Tl₃PuSb₂Se₆ in C2/m / r²SCAN+rVV10 / site moments (Pu) 4.83 μB
CsK₂NpO₄ in C2/m / r²SCAN+U / site moments (Np) 1.74 μB